tetragonal Y₆Pd₂Li₃Ag (I4mm) by GGA-PBEsol => density of states within about 0.4 eV of the Fermi level 0.906 states/eV per atom, shear modulus (Hill average) 24.82 GPa, Young's modulus (Hill average) 64.19 GPa, highest zone-centre vibration of the computed cell 339.2 cm⁻¹, energy of mixing from Y3PdAg2 and Y3PdLi2 in the P4/mmm structure -12.21 meV/atom, Poisson's ratio (Hill average) 0.293